Calculated properties

| Formula | Space group | Case | Method | Remark | Result |
|---|---|---|---|---|---|
| wurtzite AlN | - | Si substituting for Al, direction-averaged, q = +1, n_def = 1e20 cm⁻³, carrier-phonon scattering not included | HSE06 (partly with r2SCAN force constants) + T-matrix and Boltzmann transport | the same calculation in r2SCAN missed its lab check on dopants that give free carriers; the defect's scattering is probably a little low | relative reduction in κ_ph (300 K) 11 %; defect-induced thermal resistivity at 300 K 0.36 m K/kW |
| gaseous W(CO)5(PH3) | - | name: pentacarbonyl(phosphine)tungsten | binary-encounter-Bethe (BEB) theory on Hartree-Fock orbitals with an ωB97M-V threshold | not checked against measurements; its ionization threshold is unsure; Hartree-Fock's electronic state may differ from DFT's | maximum of the total ionization cross section σ_ion(E) for electron collisions 22.6 Å²; position of the maximum in the electron ionisation cross-section 82 eV |
| amorphous InGaZnO4 slab with an areal density of 6.9 OH per nm² | - | etch step HF(g) → F (on 1 In) + H (on 1 O) (HF splitting its H-F bond, starting over Zn and O), cell area 1.16 nm² | ωB97M-V//r2SCAN+rVV10 | not checked against measurements; one patch of a glass that a learned potential made; other bonds change too; the surface is metastable, as it has a lower form | ΔE of the same dissociation (separated reactants → most stable product found, not necessarily bonded as written) -0.92 eV |
| isolated system of one neutral sodium atom and one neutral krypton atom | - | lowest potential curve found, separated-atom asymptote set to zero | scalar-relativistic MP2 | not checked against measurements | E_int at R = 3 Å 0.148 eV; E_int at R = 3.25 Å 0.091 eV; E_int at R = 3.5 Å 0.055 eV |
| t-ZrO2:Ba (P42/nmc) with 3.12% Ba on the cation sublattice and 1.56% charge-compensating V_O on the O sublattice | - | epitaxially strained to the (111) plane of the polar phase at +2% biaxial strain, in its own lowest-energy orientation, single Zr31BaO63 SQS | r2SCAN+rVV10 | the tetragonal cell is distorted, and is tetragonal only on average | Q_Bader(Ba), mean 1.54 e; Q_Bader(Zr), mean 2.69 e; Q_Bader(O), mean -1.35 e |
| gas-phase reaction SiH3(NHtBu) → SiH2 + tBuNH2 | - | - | ωB97M-V//PBE0-D3(BJ) | not checked against measurements | H_TS − H_reactants at 298 K, single step 286.4 kJ/mol; one-step activation free energy at 298 K and 1 bar 287 kJ/mol; one-step activation free energy at 500 K and 1 bar 288 kJ/mol; one-step activation free energy at 700 K and 1 bar 288 kJ/mol |
| bare monoclinic HfO2(001) | - | surface Hf atom (bonded to 6 O, and to S of the adsorbate; 1.0 Å below the adsorbate-free surface's top heavy atom) beside reacted EtSH (split into C2H5S (on Hf) and H (on O)), coverage 0.95 per nm² | r2SCAN on r2SCAN+rVV10 geometries | the surface is metastable, as it has a lower form; other products may be lower | ground-state q_Bader(Hf) 2.56 e; q_Bader(Hf) with the core hole (hole charge included) 2.64 e |
| polar orthorhombic (Pca21) ZrO2 with Ti on 6.25% of the cation sites | - | (001) film at -2% biaxial strain, one quasi-random Zr30Ti2O64 cell, uniform polarization reversal through the tetragonal structure | r²SCAN | not checked against measurements | energy barrier to polarisation reversal, ΔE_b 44.5 meV per formula unit; energy of the switched state relative to the initial state, with the dopant sites unchanged 2.7 meV per formula unit; P_s = ΔP/2 along the c axis 59.3 μC cm⁻² |
| the aqueous reaction CH3C(O)OOH + SiH2(OH)(PH2) → CH3COOH + SiH2(OH)(OPH2) | - | undissociated molecules at 1 mol/L in pure water, no explicit solvent | r2SCAN-D4/SMD//B3LYP-D4 | checked against only a few measurements | G(products) − G(reactants) at 25 °C -377.5 kJ/mol |
| RhH(CO)4 + N2H4 → Rh(NH2NH)(CO)4 + H2 (gas-phase protonolysis) | - | - | ωB97X-D3(BJ) | a species has a lower, rearranged form | change in entropy from reactants to products at 298 K and 1 bar -33.3 J/(mol K); ΔZPE_rxn -21.0 kJ/mol |
| activated complex in the gas-phase protolytic reaction between MoF6 and HI that yields MoF5I and HF | - | S = 0 pathway | ωB97X-D3(BJ) | - | forming H–F bond length 1.32 angstrom; MBO of the forming H–F bond 0.25 |
| ordered Hf0.5Zr0.5O2 | Pc, #7 | Cu substituting for Hf, overall spin moment 4 μB when the defect charge is +1, 3 μB when it is 0 | r²SCAN | one charge is never the lowest (negative U); the same atoms are lower as another defect; the spin is unsure; one charge would lose its carrier to a band | mass-weighted displacement ΔQ between charge states +1 and 0 2.07 amu^½ Å; maximum atomic displacement between charge states +1 and 0 0.11 angstrom |
| amorphous Al2O3 with 7.2 OH per nm² | - | thiophene adsorbed, 1.11 nm² cell, gas at 10 Pa | transition-state theory on ωB97M-V//r2SCAN+rVV10 | not checked against measurements; includes a surface proton's move; one patch of a glass that a learned potential made; the slab has a lower form | lg θ_eq for molecular adsorption at 250 °C, with no reactions considered -5.4 |
| S segregant at the N-terminated Mo(110)/TiN(111) coincidence interface | - | area per solute 0.98 nm², supercell with 14:13 surface cells, rotation angle 0.8°, in-plane strains in TiN of 0.2% and -2.7% | PBEsol | the same calculation in r2SCAN missed its lab check; an idealized interface, with no sites tried inside the TiN; the fracture surfaces are metastable | change in Griffith work of interfacial separation per solute atom (Rice-Wang, negative if embrittling), solute on the TiN fracture surface -1.32 eV |
| gaseous PCl | - | - | ωB97M-V//PBE0-D3(BJ) | - | multiplicity (2S + 1) of the ground state 3 |
| H-containing amorphous SiBCN (8 at.% H, simulated as Si28B24N54C8H10) | - | reaction Si-N + H2 → Si-H + H-N of one molecule with one Si-N bond, at one 1.82 Å bond picked for a low transition state, with the attacked Si bonded to 4 N, and the leaving N to 1 B and 2 Si at angles of 78° and 136° to the bond, before the molecule comes | r2SCAN+rVV10 | the glass is a bond-switching model | net charge on the attacked Si by Bader partitioning 3.07 e; QTAIM charge of the leaving N atom -2.29 e |